First-principles data

With rVV10, we obtain for an ultrathin sheet of VSe2 (R3m, #160) (2 layers) an energy of cleavage of 0.46 J m⁻². Calculations on a neutral As antisite on the Fe site in filled skutterudite PrFe4As12 (34-atom cell) with vdW-DF2 yield a largest local magnetic moment (spin contribution) of 2.141 μ_B. With AM05, we obtain for spinel Mg2SiO4 an average electron effective mass of 0.39 m_e. Calculations on Br substituting for Se (3-fold site) in a sheet of As2Se3 (1 in 27) with HSE06 yield a computed largest energy gap near the Fermi level of 1.214 eV and a computed gap between the highest occupied and lowest unoccupied levels of 0.000 eV. Calculations on a (110)-oriented surface of InGaBi2 (C2/m, #12) (4.3 Å film) with PBEsol yield a mean density of states in a window of roughly ±0.2 eV centred on EF of 0.296 states/eV per atom. With LDA, we obtain for the (101) surface of TaV2Fe3 (P4/mmm) (10.7 Å film) an E_vac − EF of 4.24 eV. With HSE06, we obtain for Li3Lu3Se5S (Cm, #8) an avg. distance from S to its 6 NNs of 2.742 Å and an avg. distance from Se to its 6 NNs of 2.802 Å. With r²SCANh, we obtain for S substituting for Se in zinc blende HgSe (F-43m, #216) (1 in 27) a computed largest energy gap near the Fermi level of 0.263 eV and a computed gap between the highest occupied and lowest unoccupied levels of 0.263 eV. In the lab, undoped HgSe (F-43m) shows a band gap of 0.0 eV (zero-gap material). With HISS, we obtain for a (11-20) slab of Mg3Pd (about 12 Å thick, with Au for the outermost Mg) (remark: doubtful) a mean density of states in a window of roughly ±0.2 eV centred on EF of 0.302 states/eV per atom. Calculations on VSn2S2Se4 (Cm, #8) with TM yield a mean density of states in a window of roughly ±0.2 eV centred on EF of 0.362 states/eV per atom, a spin polarization near the Fermi level of 60.90 % and a largest local magnetic moment (spin contribution) of 1.171 μ_B. Calculations on Al substituting for Hg in KHgC2N2I (Cmcm, #63) (1 in 6) with SOGGA11 (remark: doubtful: it includes the strain energy of another functional's geometry) yield a ΔE_sub of 0.50 eV. Calculations on TlMnAlF6 (P312) with PBEsol+U yield a largest local magnetic moment (spin contribution) of 4.692 μ_B. Calculations on Nb2C (P-3m1) with optB86b-vdW yield a mean density of states in a window of roughly ±0.4 eV centred on EF of 0.509 states/eV per atom. With PBEsol, we obtain for Tl substituting for Cd in Mg3CdS4 (P-43m, #215) (1 in 8) a ΔE_sub of 1.63 eV. Calculations on the (10-10) surface of Sc2ZrO (P63/mmc) (8.2 Å film) with LDA yield a mean density of states in a window of roughly ±0.2 eV centred on EF of 1.172 states/eV per atom. Calculations on Te substituting for As (next to 1 Al and 3 In) in In2AlAs2Sb (Cm, #8) (1 in 12) with r²SCAN yield a lattice parameter a of 14.44 Å, a length of lattice vector b of 4.334 Å, a c lattice constant of 6.155 Å, a mean distance between the dopant and its 4 nearest neighbours of 2.858 Å and a change in average atomic volume of 2.440 %. With LAK, we obtain for an ultrathin sheet of AsO2 a valence band maximum below the vacuum level of 9.03 eV. With r²SCAN, we obtain for CsSrBr3 (R-3, #148) a lattice parameter a of 8.152 Å and a c lattice constant of 23.52 Å. With HSE06, we obtain for the (10-10) surface of MgPtSn (P-62m) (17.2 Å film) (remark: doubtful: it includes the strain energy of another functional's geometry) a surface energy of 1.20 J m⁻². Calculations on Ti substituting for Zn in chalcopyrite ZnSnP2 (I-42d) (1 in 8) with MS2 (remark: doubtful: it includes the strain energy of another functional's geometry) yield a ΔE_sub of 0.17 eV. With r²SCAN, we obtain for Sb substituting for S (site 3 of 3) in Pb6S5Se (Pmmm) (1 in 10) a lattice parameter a of 4.267 Å, a length of lattice vector b of 6.008 Å, a c lattice constant of 12.87 Å, a mean distance between the dopant and its 6 nearest neighbours of 3.102 Å and a change in average atomic volume of 1.363 %. Calculations on Hf substituting for Ti in a sheet of TiS2I2 (1 in 8) with HISS yield an electron affinity of 4.58 eV. With PBEsol, we obtain for a (010)-oriented surface of PdAuAg4 (C2/m, #12) (4.1 Å film) (remark: doubtful) a mean density of states in a window of roughly ±0.2 eV centred on EF of 0.305 states/eV per atom. Calculations on SnSO (P213) with HSE06 yield a median energy of optical transitions of 5.354 eV.